Calculated properties

- hexagonal lanthanum(III) oxide in No. 164, La vacancy defect next to a substitutional N impurity at the O site (Vac_La–N_O), charge state +4, 4-fold coordinated O site, C1 symmetry: PBEsol at r2SCAN's lattice average distance between the defect N atom and 3 neighboring O atoms 1.259 angstrom